Computed values

| Crystal | Symmetry | Case | Theory | ΔV/V_0 at shear strain γ = 21% [%] | ΔV/V_0 at shear strain γ = 24.5% [%] | ΔV/V_0 at shear strain γ = 28% [%] | ΔV/V_0 at shear strain γ = 31.5% [%] | ΔV/V_0 at shear strain γ = 35% [%] | ΔV/V_0 at shear strain γ = 38.5% [%] |
|---|---|---|---|---|---|---|---|---|---|
| GaAs | F-43m | ordered P-for-As substitution (1 per 8 As sites), neutral Ga8As7P cell of symmetry F-43m, in shear on (111) along [11-2], other stresses relaxed | DFT-r2SCAN | -0.8 | -1.2 | -1.7 | -2.2 | -3.0 | -3.8 |